{"formula": "nickel segregated at the Ru(0001)∥N-terminated WC-type TaN(0001) coincidence interface", "case": "one solute atom per 1.01 nm², matched at 16:13 surface cells, rotated by 13.9°, TaN strained by 2.2% and 2.2%", "xc": "r²SCAN", "remark": "not checked against measurements; an idealized interface, with no sites tried inside the TaN; the fracture surfaces are metastable", "free-surface segregation energy of a solute from a substitutional site in bulk Ru to the Ru fracture surface (negative if bound) [eV]": -0.42}